Calculated properties

With HISS, we obtain for nickel in an interstitial position (Ni(i)) in alpha-Al2O3 (net spin 1 μB at charge -1 and 0 μB at charge -2) (remark: one charge is never the lowest (negative U)) an offset ΔQ of the potential energy curve minima for charge states -1 and -2 of 3.80 amu^½ Å and a largest shift in atomic position between the relaxed -1 and -2 charge states of 0.63 Å.